diamond-cubic Ge (space group Fd-3m), S on Ge's site next to interstitial O, at the measured lattice, charge +1, spin 1/2, about C1 symmetry, nucleus: Ge with 4 Ge at 2.44 to 2.45 Å, 3.94 Å from the atom with the most spin by HSE06 (remark: the isotropic part lacks core polarization) -> ⁷³Ge A-tensor principal component with the smallest absolute value -18.6 MHz, principal HFCC A(⁷³Ge), intermediate in magnitude -19.3 MHz, largest-magnitude principal value of the ⁷³Ge hyperfine tensor -22.9 MHz